At the r2SCAN level, an O atom (bonded to 3 In; 3.54 Å from the defect) at an O vacancy holding one H (charge +1; as H on metal; the missing O was bonded to 2 In and 1 Zn; nearest metals In at 2.1 Å, Zn at 2.5 Å, In at 2.6 Å, Zn at 2.9 Å and Zn at 3.7 Å) in a-InGaZnO4 at a low density of 4.75 g/cm³ (remark: such values missed their lab check; a learned potential made the glass) shows a C_Q(¹⁷O) of 5.76 MHz and a quadrupolar asymmetry parameter ηQ of 0.41.
At the ωB97M-V//ωB97X-D3(BJ) level, gaseous PtOBr2 (name: dibromooxoplatinum) (remark: a ground state's spin is unsure; spin-contaminated; lacks the spin-orbit correction) shows a proportion of Br 4p character in the vertically ionised molecular orbital of 64 %, a proportion of Pt 5d character in the vertically ionised molecular orbital of 27 %, a proportion of O 2p character in the vertically ionised molecular orbital of 8 % and a r_rms of the orbital vacated on vertical ionisation of 2.2 Å.
At the PBEsol level, orthorhombic Hf0.75Zr0.25O2 (space group Pbca, antipolar) (zero external stress, random alloy modelled by one Hf24Zr8O64 SQS) (remark: not checked against measurements) shows a relative energy (polar Pca2_1 phase = 0) of -15.4 meV per formula unit.
According to LAK on r²SCAN geometries, an O atom (bonded to 4 In; 3.14 Å from the defect) at an O vacancy holding two H (charge +2; as one H on metal and a hydroxyl; the missing O was bonded to 4 In; nearest metals In at 2.1 Å, In at 2.2 Å, In at 2.3 Å, In at 2.3 Å and In at 3.4 Å) in a-InGaZnO (In:Ga:Zn = 10:1:1) (remark: such values missed their lab check; a learned potential made the glass; the sign means little, as η is near 1) has a C_Q(¹⁷O) of 1.40 MHz.
At the LC-ωPBE-D3(BJ)/SMD//B3LYP-D4 level, the aqueous cleavage of the Si-O bond of Si(OH)2F-OSiH3 (a cluster model of SiO2) by water (helped by acetic acid) (associative attack at 1 molar etchant, with 3 more water molecules included explicitly) (remark: this method missed its lab check) shows a Gibbs free energy change at 25 °C on going from the separated reactants to transition state 4 (breaking of the Si-O bond) of 56.5 kJ mol⁻¹ and a Gibbs free energy of the product complex relative to the separated reactants at 25 °C of 23.9 kJ mol⁻¹.
According to PBE0-D3(BJ)//ωB97X-D3(BJ), the gas-phase dissociative electron attachment e⁻ + GaH3(PMe3) → GaH2(PMe3) + H⁻ (remark: not checked against measurements) has a thermodynamic energy threshold E_thr at 0 K of 2.72 eV.
At the B2GP-PLYP-D3(BJ)//ωB97X-D3(BJ) level, gaseous Pd(PF3)3 (name: tris(trifluorophosphine)palladium) (remark: not checked against measurements) shows a VIE of 9.89 eV, a first adiabatic ionization energy of 8.59 eV, an EA_v of 1.05 eV, an adiabatic EA of 1.44 eV and a vertical detachment energy of the anion of 1.86 eV.
At the HSE06 on r²SCAN geometries level, an O atom (bonded to 3 In; 3.59 Å from the defect) at an O vacancy holding two H (charge +2; as one H on metal and a hydroxyl; the missing O was bonded to 1 In and 2 Ga; nearest metals In at 1.8 Å, Ga at 1.8 Å, Ga at 2.7 Å, Ga at 2.9 Å and Ga at 3.5 Å) in a-InGaO (In:Ga = 3:1) (remark: such values missed their lab check; a learned potential made the glass) shows a C_Q(¹⁷O) of 2.83 MHz.
According to ωB97M-V//ωB97X-D3(BJ), the gas-phase dissociation GeCl2(SMe2)⁻ (in loosely held pieces) → GeCl2⁻ + Me2S (remark: not checked against measurements) has a 0 K dissociation energy of 0.35 eV.
According to HSE06, H at an interstitial site in polar orthorhombic HfO2 (Pca2_1) (net spin moment: 1 μB for charge 0, 0 μB for charge -1, metastable defect configuration for charge 0) (remark: one charge is never the lowest (negative U)) has a mass-weighted displacement ΔQ between charge states 0 and -1 of 4.61 amu^½ Å and a largest shift in atomic position between the relaxed 0 and -1 charge states of 0.47 Å.
According to r²SCAN+rVV10, a C atom (in C2H3O2; bonded to 2 O and C, and to La of the surface) of reacted acetic acid (split into C2H3O2 (on La) and H (on O)) on hexagonal La2O3 with a bare (0001) surface (θ = 0.83 nm⁻²) (remark: other products may be lower) has a C-O bond length (min) of 1.26 Å, a longest C–O bond length of 1.27 Å, a C-C bond distance of 1.51 Å, a C–La bond length to the surface of 3.17 Å and a height h above the top non-H atom of the adsorbate-free slab of 1.8 Å.
At the rev-vdW-DF2//r²SCAN+rVV10 level, the reaction [C4H7O2]* + HfCl4 → Cl* + [C4H7O2]HfCl3 at a full inhibitor layer of butanoic acid (bound by nPrCOOH + OH* → C4H7O2* + H2O; 3.4 per nm²), less one molecule per cell, on amorphous SiO2 with 4.1×10¹⁴ OH/cm² (simulation cell cross-section 1.45 nm²) (remark: not checked against measurements; a higher saddle may lie on the way; an unconfirmed saddle; one patch of a glass that a learned potential made; the slab has a lower form) shows an apparent activation energy relative to the separated reactants of 0.24 eV and an activation barrier relative to the adsorbed state of 1.77 eV.
According to binary-encounter-Bethe (BEB) theory on Hartree-Fock orbitals with an ωB97M-V threshold, gaseous ZnEt(OSiH3) (name: ethyl(siloxo)zinc) (remark: not checked against measurements) has a total electron-impact ionization cross section Q_ion(100 eV) of 13.0 Å², a total electron-impact ionization cross section Q_ion(200 eV) of 10.7 Å², a total electron-impact ionization cross section Q_ion(500 eV) of 6.63 Å² and a total electron-impact ionization cross section Q_ion(1000 eV) of 4.14 Å².
According to r2SCAN, Be-substituted polar orthorhombic ZrO2 with Be on 3.12% of cation sites and 1.56% of the O sites vacant to compensate it (zero stress, single Zr31BeO63 SQS, homogeneous polarization switching via the tetragonal phase) (remark: the same calculation in r2SCAN+rVV10 missed its lab check; real films switch at far lower fields) has a theoretical intrinsic coercivity from the steepest slope of the polarization-reversal path, forward of 8.4 MV/cm and an intrinsic Ec from the steepest slope of the path (backward) of 17.7 MV/cm.
According to LAK on r²SCAN geometries, an In atom (neighbours O at 2.00, 2.10, 2.16, 2.17 and 2.27 Å; nearest metal Zn at 3.10 Å; 4.78 Å from the defect) at an O vacancy holding one H (charge 0; as H on metal; the missing O was bonded to 1 In and 2 Ga; nearest metals Ga at 1.9 Å, Ga at 1.9 Å, Zn at 3.0 Å, Ga at 3.1 Å and Ga at 3.2 Å) in a-InGaZnO (In:Ga:Zn = 1:2:1) (remark: a learned potential made the glass; this form is never the stable one in HSE06) has a Ns↑ − Ns↓ in the atom's PAW sphere of 0.009 electrons, a spin-up minus spin-down p occupancy of the atom's PAW sphere of 0.007 electrons and a net spin of d character in the atom's projector augmented-wave sphere of 0.001 electrons.
According to r2SCAN, GaN (space group P6_3mc) doped with 9.2×10²⁰ cm⁻³ of Mg replacing 2.08% of the Ga atoms (neutral dopants arranged periodically, fixed undoped r2SCAN cell, without spin-orbit interaction) (remark: the same calculation in HSE06 missed its lab check) has a ΔEBM (pristine host, rigid-band model, equal hole density) of 0.229 eV, a rigid-band m*_opt of the dopant-free host at matched hole concentration of 1.46 m_0 and an unscreened plasma energy of the undoped host in the rigid-band approximation at the same hole concentration of 0.931 eV.
At the rev-vdW-DF2 level, Ta(NH3)Cl3* on the N-terminated ε-TaN(10-11) surface shows a shortest Ta-N distance (adsorbate Ta, surface N) of 2.10 Å, a shortest Ta-Ta bond length at the adsorbate/surface interface of 2.60 Å, a shortest Cl-Ta distance (adsorbate Cl, surface Ta) of 2.56 Å, a longest Ta-Cl bond length in the adsorbate of 2.73 Å, a length of the Ta–N bond in the adsorbed state of 2.32 Å and a longest N-H bond length in the adsorbate of 1.03 Å.
At the ωB97X-D3(BJ) level, gaseous PCl3 (name: phosphorus trichloride) shows a P Hirshfeld charge of 0.23 e and a Hirshfeld charge per Cl atom of -0.08 e.
According to optB88-vdW//rev-vdW-DF2, N adatom on Ir(111) (remark: the same calculation in rev-vdW-DF2 missed its lab check) has a formation energy with NH3(g) and H2(g) as reference states of 0.51 eV.
At the PBE0-D3(BJ) level, gaseous AlCl2(NH2) shows a d_Al-Cl (central atom-ligand bond) of 2.081 Å, a d_Al-N (central atom-ligand bond) of 1.746 Å, an intrinsic atomic orbital (IAO) charge of the central Al atom of 1.13 e and a net atomic charge of the central aluminum atom by Bader partitioning of 2.42 e.
According to PBE0-D3(BJ)//ωB97X-D3(BJ), the reaction SiH2FCl(g) + e⁻ → SiH2Cl⁺(g) + F⁻(g) + e⁻ (remark: not checked against measurements) has a thermodynamic energy threshold E_thr at 0 K of 11.08 eV.
At the r2SCAN level, S_{i} migration in AlRu (Pm-3m) (highest TS for 3D diffusion, S coordination: 4 Ru + 3 Al, off-lattice host Ru) shows a lower vibrational energy ħω of S perpendicular to the migration path (host atoms fixed) of 45 meV and an upper local-mode energy ħω_⊥ of sulfur transverse to the path (frozen host) of 69 meV.
At the transition-state theory on optB88-vdW//r²SCAN+rVV10 level, dicarbonyl(methylcyclopentadienyl)(nitrosyl)molybdenum adsorbed on Cu2O(100) model of the Cu native oxide, with 5.6 bridging OH sites per nm² (surface cell area 1.43 nm², p = 10 Pa) (remark: not checked against measurements) shows a log₁₀ of the equilibrium fractional surface coverage of the undissociated molecule at 250 °C, reactions excluded of -5.8.
At the r²SCAN+rVV10//rev-vdW-DF2 level, the reaction Ti(NH2)(HF)F* → Ti(NH2)F* + HF* on N/Ti-terminated TiN(100) (remark: the same calculation in rev-vdW-DF2 missed its lab check; freeing the products takes more than this barrier; a reactant or product has no intact minimum) shows a transition-state energy relative to the adsorbed reactant of 0.25 eV.